Within r2SCAN+rVV10, an isolated Au adatom at the B-type step (triangular microfacet) on Ti(0001) (remark: this method missed its lab check on barriers) is found to have a diffusion barrier for hopping along the lower step edge of 0.316 eV, a step-down diffusion barrier via the hopping mechanism, relative to the upper-edge site of 0.609 eV and an activation energy for step descent via the exchange mechanism, starting at the upper edge of 0.288 eV.

Within DFT (PBEsol), a single W adatom at an A step (with a square microfacet) of Pd(111) (remark: the same calculation in r2SCAN+rVV10 missed its lab check on barriers; the adatom is metastable, as it's lower once it enters or rearranges the surface) is found to have a diffusion barrier for hopping along the lower step edge of 0.984 eV.

Within r2SCAN+rVV10, a single Mo adatom at an A step (with a square microfacet) of Zr(0001) (remark: this method missed its lab check on barriers; the slab's magnetism may be an artefact) is found to have a diffusion barrier for hopping along the lower step edge of 0.967 eV, a step-down diffusion barrier via the hopping mechanism, relative to the upper-edge site of 0.046 eV and an activation energy for step descent via the exchange mechanism, starting at the upper edge of 0.046 eV.

a single Hf adatom at an A step (with a square microfacet) of Au(111) was studied in r2SCAN+rVV10 (remark: this method missed its lab check on barriers; the adatom is metastable, as it's lower once it enters or rearranges the surface; it may sink or react before it hops), where its diffusion barrier for hopping along the lower step edge equals 0.527 eV, its step-down diffusion barrier via the hopping mechanism, relative to the upper-edge site equals 0.899 eV and its activation energy for step descent via the exchange mechanism, starting at the upper edge equals 0.182 eV.